Simulation summary

With DFT-r2SCAN, we obtain for an ordered alloy with S on 1 of 16 Mo sites in Mo (space group Im-3m) (neutral Mo15S cell of symmetry P4mm, in tension along [100], other stresses relaxed) (remark: the cell distorts with no load, and only one orientation of that was followed) a d(Mo–Mo) (most elongated Mo–Mo bond, tensile strain ε = 12.5%) of 3.798 Å, a d(Mo–Mo) (most elongated Mo–Mo bond, tensile strain ε = 15%) of 3.936 Å, a d(Mo–Mo) (most elongated Mo–Mo bond, tensile strain ε = 17.5%) of 4.060 Å and a d(Mo–Mo) (most elongated Mo–Mo bond, tensile strain ε = 20%) of 4.159 Å.